| Crystal | Case | Method | Remark | Result |
|---|---|---|---|---|
| non-crystalline sp² BN | one HF molecule, at the minimum-energy site of one simulation cell, centre 2.47 Å from the closest atom of the guest-free glass, closest contact H···N = 1.52 Å | r2SCAN+rVV10 | not checked against measurements; the glass is a bond-switching model; for the intact gas, which may also react with the glass | solution energy E_sol (gas-phase reference, negative = bound) -0.66 eV; vibrational zero-point contribution to the solution energy E_sol 0.06 eV |
| solid In(C5H10NOS)(Et)2 (C5H10NOS has SMILES CCN(CC)C(=O)[S-]) | molecules joined by long bonds, space group P21/c, 4 formula units per primitive cell | r2SCAN+rVV10//rev-vdW-DF2 | the same calculation in rev-vdW-DF2 missed its lab check on differences between like compounds | static-lattice sublimation energy 139.0 kJ/mol; heat of sublimation at 298 K 134.6 kJ/mol |
| N_O defect in amorphous InGaZnO4 | on O site, pre-defect bond distances to Zn/In/In = 1.96/2.03/2.08 Å, EC − EF = 0, w.r.t. ½N2 and ½O2 | r2SCAN meta-GGA | a learned potential made the glass; not checked against measurements, and a related check on crystals missed; one site in one model; the holes would rather be in the valence band | formation energy in charge state +1 5.63 eV |
| Ni_W in free-standing monolayer 2H-WS2 | - | HSE06 hybrid DFT | the spin is unsure; such sites, shapes and spins missed their lab check | spin magnetic moment per supercell, charge state +1 3 μB; spin magnetic moment per supercell, charge state 0 4 μB |
| IrAl(110), Al/Ir-terminated: cyclo[CCCH2CHCHCHCHCH2]* → cyclo[CCCH2CHCHCHCHCH]* + H* | - | harmonic transition-state theory on rev-vdW-DF2 | this method missed its lab check on barriers | base-10 logarithm of the forward reaction rate constant in s⁻¹ at 200 °C -2.7; base-10 logarithm of the forward reaction rate constant in s⁻¹ at 300 °C 0.1; base-10 logarithm of the forward reaction rate constant in s⁻¹ at 400 °C 2.2; log10 of the backward rate constant in site⁻¹ s⁻¹ at 300 °C and unit coverages -0.3 |
| a-SiO2 slab with 4.1 surface OH per nm² | reaction [C4H9O3P]H* + Mo(NtBu)2(NMe2)2 → [C4H9O3P]Mo(NtBu)2(NMe2)* + HNMe2 (Mo(NtBu)2(NMe2)2 = bis(tert-butylimido)bis(dimethylamido)molybdenum) at a full inhibitor layer of butylphosphonic acid (bound by BuPO3H2 + OH* → PC4H10O3* + H2O; 3.4 per nm²), less one molecule per cell,, 1.45 nm² surface unit cell, gas-phase pressure of 10 Pa | transition-state theory on optB88-vdW//r2SCAN+rVV10 | not checked against measurements; a lower path may exist; from a constrained structure, not a true saddle; one patch of a glass that a learned potential made; the slab has a lower form; the top may be a constrained point on the way into the layer; with estimated vibrations | Arrhenius activation energy of the surface reaction starting from the adsorbed state at 250 °C 0.46 eV; base-10 logarithm of the unimolecular rate constant from the adsorbed state in s⁻¹ at 250 °C 3.4; lg of the reactive collision probability at the surface at 250 °C -2.2 |
| isolated system of one neutral magnesium atom and one neutral titanium atom | lowest electronic state located, positive if the negative end points away from Ti | scalar-relativistic r2SCAN | - | electric dipole moment μ(r = 1 Å) 1.20 D; electric dipole moment μ(r = 1.1 Å) 1.85 D; electric dipole moment μ(r = 1.2 Å) 2.22 D; electric dipole moment μ(r = 1.3 Å) 2.49 D; electric dipole moment μ(r = 1.4 Å) 2.68 D; electric dipole moment μ(r = 1.5 Å) 3.13 D |
| amorphous gallium-zinc oxide (1:1 Ga:Zn) | O atom (bonded to 2 Ga and 2 Zn; 2.53 Å from the defect) at an O vacancy holding two H (charge 0; as two H on metals; the missing O was bonded to 2 Ga and 2 Zn; nearest metals Ga at 1.9 Å, Zn at 2.3 Å, Zn at 2.7 Å, Zn at 3.0 Å and Ga at 3.0 Å) | HSE06 on r2SCAN geometries | such values missed their lab check; a learned potential made the glass | NQCC C_Q for ¹⁷O -3.60 MHz |
| bare a-HfO2 | tetrakis(dimethylamido)hafnium adsorbed, cell footprint 1.19 nm² | transition-state theory on r2SCAN+rVV10 | one patch of a glass that a learned potential made; the adsorbed molecule has a nearly broken bond | Arrhenius parameter Ea of molecular desorption at 250 °C 3.75 eV; log₁₀ of the Arrhenius prefactor for desorption of the intact molecule, in s⁻¹, at 250 °C 23.3; log10[k_des,mol (s⁻¹)] at 150 °C -21.4; log10[k_des,mol (s⁻¹)] at 250 °C -12.9; log10[k_des,mol (s⁻¹)] at 350 °C -7.1; log10[k_des,mol (s⁻¹)] at 450 °C -2.9 |
| O-site N dopant in amorphous InGaZnO (In/Ga/Zn = 3/2/1) | oxygen position formerly bound to gallium (1.82 Å), zinc (1.88 Å) and indium (2.14 Å) | r2SCAN meta-GGA | a learned potential made the glass; not checked against measurements, and a related check on crystals missed; a single hole may be bound too weakly; one site in one model | effective electron–electron correlation energy U -0.01 eV |
| bixbyite O3Y2 | Sn-on-Y substitution, charge-state-specific ground-state geometry | HSE06 hybrid DFT | not checked against measurements | hydrostatic strain-induced shift in formation energy for charge state q = +1 at ΔV/V = -1.5%, with EF at the valence band maximum -114 meV; hydrostatic strain-induced shift in formation energy for charge state q = +1 at ΔV/V = +1.5%, with EF at the valence band maximum 109 meV; E_f(ε) − E_f(0) for charge state q = +1 with EF at the VBM, biaxial strain ε = -2% in the (001) plane, most favorable orientation -122 meV; E_f(ε) − E_f(0) for charge state q = +1 with EF at the VBM, biaxial strain ε = +2% in the (001) plane, most favorable orientation 205 meV; ΔE_form (-1% strain, uniaxial stress ∥ [110], q = +1, EF at VBM, most stable orientation) -35 meV; ΔE_form (+1% strain, uniaxial stress ∥ [110], q = +1, EF at VBM, most stable orientation) 28 meV |
| the reaction Ta(NH2)Cl3* → TaCl3* + NH2* on N-terminated ε-TaN(10-11) | - | harmonic transition-state theory on rev-vdW-DF2 | this method missed its lab check on barriers | base-10 logarithm of the forward reaction rate constant in s⁻¹ at 200 °C 7.9; base-10 logarithm of the forward reaction rate constant in s⁻¹ at 300 °C 8.8; base-10 logarithm of the forward reaction rate constant in s⁻¹ at 400 °C 9.5; log10 of the backward rate constant in site⁻¹ s⁻¹ at 300 °C and unit coverages 4.8 |